DFT results

According to r²SCAN, orthorhombic NiZnSn8 intermetallic in C222 (under biaxial strain of +1.5% in the (100) plane, other dimensions fixed) has a near-Fermi-level density of states (DOS, window half-width ≈ 0.2 eV) of 0.470 states/eV per atom. At the GGA-PBEsol level, tetragonal CdCoO2 (cadmium cobalt oxide) in P4/mmm (remark: not the ground state) shows a near-Fermi-level density of states (DOS, window half-width ≈ 0.2 eV) of 1.096 states/eV per atom, an average electron speed at the Fermi level of 1.023 10⁵ m/s, a spin polarisation of the electronic states near the Fermi level of -98.56 % and a maximum site-projected spin moment of 2.617 μ_B.